Within r2SCAN+rVV10, rutile TiO₂ (P42/mnm phase, (111) film, biaxial strain of 0%) (remark: not checked against measurements) is found to have a mean bond length of Ti of 1.954 Å, a shortest bond of Ti of 1.945 Å, an effective coordination number of Ti of 6, a largest displacement of Ti from its ideal site of 0.00 Å and a largest displacement of O from its ideal site of 0.00 Å.

the gas-phase reaction HfCpCl3 + Si(OH)(NH2)3 → Hf(OSi(NH2)3)Cl3 + CpH (second reactant: a molecular model of a silanol on nitride; surface modeled: silicon nitride) was studied in ωB97M-V//ωB97X-D3(BJ) (remark: another of the model's groups binds in the highest saddle, which may lie too low), where its Eckart tunneling factor at the highest transition state (100 °C) equals 3, its Eckart tunneling factor at the highest transition state (200 °C) equals 2, its Eckart tunneling factor at the highest transition state (300 °C) equals 1.6 and its Eckart tunneling factor at the highest transition state (400 °C) equals 1.4.